{"compound": "orthorhombic SrMg2Si2O7", "space_group": "Imm2, No. 44", "method": "r²SCAN", "ρ [g/cm^3]": 3.864, "avg. NN distance rNN [Å]": 1.825, "lattice parameter along the a axis [Å]": 3.660, "cell length b [Å]": 14.19, "c-axis length [Å]": 5.038, "average distance from the Si site to its 5 nearest neighbors [Å]": 1.747}